DFT results

Q: What does ωB97X-D3(BJ) give for gaseous VCl3(NiPr2) (name: trichloro(diisopropylamido)vanadium)?
A: The widest angle at vanadium between V–Cl and V–N bonds is 113 °.